First-principles data

Within r²SCAN+rVV10, LiNbN2 (P2/c) is found to have an enthalpy of formation of -1.15 eV/atom.

hexagonal Ni₅Co (No. 189) was studied in r2SCAN, where its theoretical density equals 9.26 g/cm3, its energy relative to competing phases equals 34 meV atom⁻¹, its E_coh per atom equals 4.64 eV/atom and its density of states at the Fermi level equals 1.21 per eV per atom.